GGA-PBE gives Ta2Nb4C3 (space group Cm) (remark: doubtful: it includes the strain energy of another functional's geometry) a relative energy vs. the C2/m ordering with 50% heteroatomic pairs of -0.416 meV per atom.